* Ca$_{2}$HfZrP$_{4}$ in No. 10: PBEsol D(E) averaged from about 0.2 eV below to about 0.2 eV above E$_{F}$ 0.149 states/eV per atom